DFT results

When Cd4Hg2STe5 (space group P3m1, #156) (biaxially strained by -1% in the (0001) plane) is calculated with Stillinger-Weber (force field), the strain energy is 1.728 meV atom⁻¹ and the average in-plane stress (tensile positive) is -0.868 GPa.